Formula	Symmetry	Case	Functional	Remark	Result
InGaB2Sb4	P1, No. 1	-	PBEsol	-	density of states within about 0.4 eV of the Fermi energy 0.114 states/eV per atom
Zr3TaNb8	R3m	on the lattice of Zr3TaCr8	HISS	-	density of states within about 0.4 eV of the Fermi energy 0.798 states/eV per atom
VCrFe4Pt18	I4/mmm, No. 139	-2.4% (001) biaxial strain	PBEsol	not the ground state	density of states within about 0.4 eV of the Fermi energy 1.085 states/eV per atom; spin polarization P close to the Fermi level -12.90 %; largest atomic spin magnetic moment 3.288 Bohr magnetons; strain energy Es 20.10 meV/atom; ⟨σ∥⟩ (tension positive) -9.704 GPa
Ru3PtNi2	Pmma, No. 51	-	HSE06	-	density of states within about 0.4 eV of the Fermi energy 0.897 states/eV per atom
Sc8Mn3SnN2	Amm2, No. 38	in the Sc8SnGe3N2 lattice	HSE06	-	density of states within about 0.4 eV of the Fermi energy 0.511 states/eV per atom; spin polarization P close to the Fermi level -7.01 %; largest atomic spin magnetic moment 4.323 Bohr magnetons
NbMo2O6	P42/mnm, No. 136	+3% biaxial strain parallel to (100), zero out-of-plane strain	PBEsol	-	density of states within about 0.4 eV of the Fermi energy 0.401 states/eV per atom; strain energy Es 29.10 meV/atom; ⟨σ∥⟩ (tension positive) 13.56 GPa
ZrTiIr4Cu2	P4/mmm, No. 123	at 4 GPa	r²SCAN	-	density of states within about 0.4 eV of the Fermi energy 0.701 states/eV per atom
Mg2CdSnSe4	Pmm2, No. 25	-	HLE17	-	density of states within about 0.4 eV of the Fermi energy 0.053 states/eV per atom
TaNbWMo	Cmmm, No. 65	-	TM	-	density of states within about 0.4 eV of the Fermi energy 0.764 states/eV per atom
Y5Ti3N8	R-3m, No. 166	uniaxially strained by -1.6% along [1-100]	HISS	-	density of states within about 0.4 eV of the Fermi energy 0.209 states/eV per atom; strain energy Es 3.831 meV/atom; uniaxial stress (tension positive) -6.269 GPa
AlTa2W8	C2/m	-	rev-vdW-DF2	-	density of states within about 0.4 eV of the Fermi energy 0.599 states/eV per atom
ZrNiGe	Pnma, No. 62	-	OFR2	-	density of states within about 0.4 eV of the Fermi energy 0.471 states/eV per atom
Ta4Nb7	P-1, No. 2	at 6 GPa	r²SCAN	-	density of states within about 0.4 eV of the Fermi energy 1.323 states/eV per atom
TiSn3S4Te4	C2, No. 5	+0.75% (100) biaxial strain	r²SCAN	-	density of states within about 0.4 eV of the Fermi energy 0.345 states/eV per atom; strain energy Es 0.296 meV/atom; ⟨σ∥⟩ (tension positive) 0.259 GPa
HfZr3Zn2Al6	R3m, No. 160	-	vdW-DF3-opt1	-	density of states within about 0.4 eV of the Fermi energy 0.510 states/eV per atom
NbMo3Se6Te2	P3m1	+1.6% biaxial strain in the (0001) plane	r²SCAN+D3(BJ)	doubtful: the average over energy may be far from the value at the Fermi level itself, and can even change the other way	density of states within about 0.4 eV of the Fermi energy 0.238 states/eV per atom
Ba2Mg4Ni2ZnCd	P4mm	on the lattice of Ba2Mg4Au2ZnCd	PBEsol	doubtful	density of states within about 0.4 eV of the Fermi energy 0.691 states/eV per atom
NiAgSn6	P3, No. 143	-	LDA	-	density of states within about 0.4 eV of the Fermi energy 0.458 states/eV per atom
Nb10Pb7	P-31m, No. 162	-2.4% (0001) biaxial strain	AM05	-	density of states within about 0.4 eV of the Fermi energy 0.701 states/eV per atom
Mo2VSnSe8	P3m1, No. 156	-	r²SCAN+rVV10	-	density of states within about 0.4 eV of the Fermi energy 0.531 states/eV per atom; spin polarization P close to the Fermi level 26.93 %; largest atomic spin magnetic moment 1.446 Bohr magnetons
Ni9AlSn2	I4/mmm	I4/mmm order with 56% unlike pairs	PBEsol	-	density of states within about 0.4 eV of the Fermi energy 0.985 states/eV per atom; spin polarization P close to the Fermi level -6.50 %; largest atomic spin magnetic moment 0.074 Bohr magnetons; energy relative to the P4/mmm ordering 3.674 meV/atom
Ta2Sn3S6Se4	P3m1	at 1.5 GPa	OFR2	-	density of states within about 0.4 eV of the Fermi energy 0.268 states/eV per atom
La8As2Sb2SeS3	C2/m	-	PBEsol	-	density of states within about 0.4 eV of the Fermi energy 0.428 states/eV per atom
MgRuAgIn	P-42m, No. 111	-	r²SCAN	-	density of states within about 0.4 eV of the Fermi energy 0.390 states/eV per atom
Pt2S3Te	P-1	-	PBEsol	-	density of states within about 0.4 eV of the Fermi energy 0.231 states/eV per atom
Cu2GeSe3	Cm	-	r²SCAN	-	density of states within about 0.4 eV of the Fermi energy 0.387 states/eV per atom
Nb2Mo2S5Se3	P3m1	at 3 GPa	rev-vdW-DF2	-	density of states within about 0.4 eV of the Fermi energy 0.497 states/eV per atom
Mo2Zr2S5Te3	P3m1, No. 156	in the Mo2W2S5Te3 lattice	rVV10	-	density of states within about 0.4 eV of the Fermi energy 0.419 states/eV per atom; spin polarization P close to the Fermi level 9.27 %; largest atomic spin magnetic moment 0.185 Bohr magnetons
ordered Ge2.5Si1.5C3	Cm, No. 8	-	LDA	-	density of states within about 0.4 eV of the Fermi energy 0.101 states/eV per atom
Pd5AuCu8	Amm2	at 10 GPa	SCAN	-	density of states within about 0.4 eV of the Fermi energy 0.382 states/eV per atom
La8P3NS3	R-3m, No. 166	-2% (10-10) biaxial strain	PBEsol	-	density of states within about 0.4 eV of the Fermi energy 0.591 states/eV per atom; strain energy Es 8.047 meV/atom; ⟨σ∥⟩ (tension positive) -2.454 GPa
Au8AgSn2	C2/m, No. 12	uniaxially strained by -1% along [100]	vdW-DF-cx	-	density of states within about 0.4 eV of the Fermi energy 0.292 states/eV per atom